First-principles data

Calculations on BiScPb2O6 (R-3) (+1.5% strain along [0001], no Poisson relaxation) with DFT-PBEsol yield a strain energy of 1.169 meV atom⁻¹ and a uniaxial stress (+ tensile, − compressive) of 2.056 GPa.